First-principles data

With PBEsol, we obtain for an Ir self-adatom on Ir(111) with 25 at.% Ga in the outermost layer (remark: the same calculation in r2SCAN+rVV10 missed its lab check on metal adatoms; the added element's arrangement is assumed) an adatom adsorption energy, E_ads = E(slab+atom) − E(slab) − E(atom) of -6.292 eV.
Calculations on LuIr₃B₂ (P6/mmm) with r²SCAN yield an a-axis length of 5.415 Å and a c lattice constant of 3.111 Å.
With r2SCAN on HSE06 geometries, we obtain for a Cr_Ga center in InGaZnO₄ (P2/m) (Ga and Zn ordered in rows, charge 0, spin 3/2, about Cs symmetry, nucleus: In with 6 O at 2.15 to 2.21 Å, 3.63 Å from the atom with the most spin, mean of 2 alike) (remark: the sign means little, as η is near 1) a quadrupolar coupling constant CQ of ¹¹⁵In of 144 MHz.
Calculations on polar orthorhombic (Pca21) ZrO2 with Ba on 3.12% of the cation sites and compensating vacancies on 1.56% of the O sites (clamped to the polar phase's (111) plane at +3% biaxial strain, in its own lowest orientation, one quasi-random Zr31BaO63 cell) with LDA (remark: not checked against measurements) yield a smallest pseudocubic lattice constant of 5.083 Å, an intermediate pseudocubic lattice parameter of 5.103 Å and a largest pseudocubic lattice parameter of 5.292 Å.